Calculated properties

When the etch step *PtCl3 + *Cl → PtCl4(g) (the Pt is an adatom, and takes Cl from the terrace) on Pt(111) with 5.6 Cl per nm² on its terrace (1.07 nm² cell) is calculated with r2SCAN+rVV10 (remark: its electronic state is in doubt), the Bader atomic charge of the reacting chlorine atom in the transition-state structure is -0.33 e. We ran HISS on an O vacancy holding two H in amorphous In-Ga oxide (In:Ga = 3:1) (remark: a learned potential made the glass; not checked against measurements; in r2SCAN it would probably ionise first at some sites) and found that its spread (1σ) over sites in the smallest single-hop diffusion barrier of H among the cations, charge state 0 is 0.30 eV. We ran HSE06 on r2SCAN geometries on an O atom (neighbours Ga at 1.86 Å (which has 4 O), Ga at 1.92 Å (4 O), Zn at 2.15 Å (4 O), In at 2.39 Å (5 O); 3.26 Å from the defect) at an O vacancy (charge +1; the missing O was bonded to 1 In, 1 Ga and 1 Zn; nearest metals Ga at 1.9 Å, Zn at 2.0 Å, In at 2.6 Å, In at 3.1 Å and Ga at 3.4 Å) in amorphous phase of In-Ga-Zn-O with 1:2:1 cation stoichiometry (remark: not checked against measurements; a learned potential made the glass; this form is never the stable one in HSE06) and found that its ¹⁷O a_iso is -66.8 MHz, its oxygen-17 principal hyperfine parameter A of smallest magnitude is -57.9 MHz, its principal ¹⁷O hyperfine coupling constant of intermediate magnitude is -58.0 MHz and its largest-magnitude principal component of the oxygen-17 hyperfine interaction is -84.4 MHz. When an O atom (bonded to 1 In and 2 Ga; 2.61 Å from the defect) at interstitial H (charge -1; as H on metal; nearest metals Ga at 1.5 Å, In at 2.3 Å, Zn at 2.5 Å, Zn at 2.5 Å and Zn at 3.1 Å) in amorphous phase of In-Ga-Zn-O with 1:1:4 cation stoichiometry is calculated with HSE06 on r2SCAN geometries (remark: such values missed their lab check; a learned potential made the glass; usually not the lowest form at this charge; includes a lasting rearrangement of the glass), the ¹⁷O quadrupole coupling constant (C_Q) is 5.23 MHz. When a free-standing (111) film of 4 cation layers cut from polar orthorhombic (Pca21) Hf0.5Zr0.5O2 (polar axis c, Hf and Zr in alternate planes, with 1 × (F⁻ added on the positive face and O replaced by F on the negative face) per 45 Å² cell) is calculated with LDA on r2SCAN+rVV10 geometries (remark: not checked against measurements), the γ_surf (mean of both faces, relative to the crystal and free HF and H2O at 0 K) is 1.00 J m-2, the E_rel w.r.t. bulk monoclinic P21/c, HF(g) and H2O(g) at 0 K is 396.2 meV per cation, the total energy of the corresponding bulk phase relative to the bulk m-phase (P21/c) is 43.3 meV per cation, the per-pair energy of placing charges on the bare film's surfaces by reaction with HF and elimination of H2O (negative means energetically favourable) is -3.208 eV and the vacuum-level shift on going from the negatively to the positively polarised face is 0.33 eV. When SiMe3(OEt) adsorbed on Si0.5Ge0.5(100)-(2×1), with one H on each dimer atom (molecular adsorption, coverage 0.82 nm⁻²) is calculated with rev-vdW-DF2//r2SCAN+rVV10 (remark: not checked against measurements; one random arrangement of the alloy), the electronic adsorption energy ΔE_ads, exothermic negative is -0.41 eV. When the electron-attachment-induced cleavage of vapor-phase PtOBr into neutral PtO and the atomic bromine anion is calculated with ωB97M-V//ωB97X-D3(BJ) (remark: not checked against measurements; a ground state's spin is unsure; spin-contaminated), the thermochemical onset at 0 K is -0.48 eV. When gaseous GaCl(NEt2) (name: chloro(diethylamido)gallium) is calculated with ωB97M-V without VV10//ωB97X-D3(BJ), the permanent dipole moment (PDM) is 3.05 D. We ran rev-vdW-DF2//r2SCAN+rVV10 on the reaction Zr* + TaF5(g) → [1 Ta in Zr's place, with 1 F adsorbed]* + ZrF4(g) at a top Zr atom (originally bonded to 6 O) on bare (-111) surface of monoclinic ZrO2 (1.33 nm² surface cell) (remark: not checked against measurements) and found that its reaction energy of the conversion is -0.69 eV. When a C atom (bonded to O and 2 C) of intact adsorbed acetylacetone (enol) on pristine monoclinic HfO2(-111) (coverage = 0.76/nm2) is calculated with HSE06 ΔSCF on r2SCAN+rVV10 geometries (remark: its lab check passed, but had no case like this; at best metastable, as a reacted form is lower), the BE(C 1s) relative to E_vac of the surface prior to adsorption (single-line experimental calibration) is 292.03 eV. We ran r2SCAN on r2SCAN+rVV10 geometries on the reaction Si-O + H2O → Si-OH + H-O of one molecule with one Si-O bond in amorphous organosilicate dielectric (SiCOH) averaging 0.33 methyl groups per silicon atom (simulated as Si30C10O55H30) (for one representative 1.6 Å Si–O bond, attacked Si coordinated by 4 O, leaving O by 2 Si, Si–O–Si angle 164°) (remark: barely checked against measurements; the glass is a bond-switching model; probably about 0.2 eV too low, to judge by coupled cluster on molecules; a higher saddle may lie on the way) and found that its energy of the activated complex relative to the free gas and the bare glass is 1.72 eV and its energy barrier relative to the most stable pre-reaction complex at the bond is 1.95 eV. When splitting of Rh(C2H4)2* into co-products Rh(C2H4)* and C2H4* on the (211) face of rhodium is calculated with harmonic transition-state theory on optB88-vdW//rev-vdW-DF2 (remark: the same calculation in rev-vdW-DF2 missed its lab check on barriers; a pose with a barely broken bond is lower; the barrier may be too low, as DFT didn't follow the whole path; an earlier saddle may be higher), the log10(k1/s⁻¹), forward step, T = 200 °C is 7.9, the log10(k1/s⁻¹), forward step, T = 300 °C is 8.7 and the log10(k1/s⁻¹), forward step, T = 400 °C is 9.3.